{"formula": "Sr2Bi2O7", "sg": "Imma", "case": "-2.4% uniaxial deformation along [001], cell otherwise fixed", "xc": "CHGNet 0.3.0 (machine-learned potential)", "remark": "without LO-TO splitting", "highest Γ-point phonon frequency [1/cm]": 602}
{"formula": "stannite Ag2ZnSnS4", "case": "(110) biaxial strain, ε = -0.5%", "xc": "DFT (PBEsol)", "remark": "doubtful: the gap is so narrow that the bands may be crossed or inverted", "theoretical band gap [eV]": 0.12}